Ti-site co-substituted SrTiO3 perovskite (1 In + 1 Nb, 8-f.u. cell) (lowest-energy config. found, stress = 0, SG P1, pseudocubic a ≤ b ≤ c) was studied in DFT-PBEsol (remark: the same calculation in PBEsol on the r2SCAN+rVV10 structure missed its lab check), where its optical permittivity along a equals 5.68, its optical permittivity along b equals 5.67 and its optical permittivity along c equals 5.50.